Simulation summary

1. CsAuMnTe$_2$ [Cmme, #67], lattice parameters set to CsAuHgTe$_2$ values: PBEsol+DMFT largest lasting moment of a d shell in the paramagnet 4.830 μB, largest instantaneous moment of a d shell 4.848 μB
2. TaTi$_2$N$_3$ [P6$_3$mc, #186], lattice parameters set to TaW$_2$N$_3$ values: DFT (r2SCAN) mean distance to the nearest neighbour 1.992 Å, mean distance from the Ti site to its 4 nearest neighbours 1.992 Å